First-principles data

## Ti-doped 3C-SiC (F-43m) with 6.25% of the Si sites substituted (3.0×10²¹ cm⁻³), periodic array of neutral dopants, at the undoped r2SCAN lattice, no spin-orbit coupling
HSE06 on r2SCAN geometries results
remark: not checked against measurements
mean energy of the second-lowest Ti d level in the conduction band above the valence band edge: 4.01 eV
bottom of the second-lowest Ti d level in the conduction band above the valence band edge: 3.66 eV
upper edge of the second-lowest Ti d resonance in the conduction band relative to the VBM: 4.16 eV
filling of the second-lowest Ti d level in the conduction band: 0.0 %
fraction on the titanium atom of the second-lowest Ti d level in the conduction band: 70 %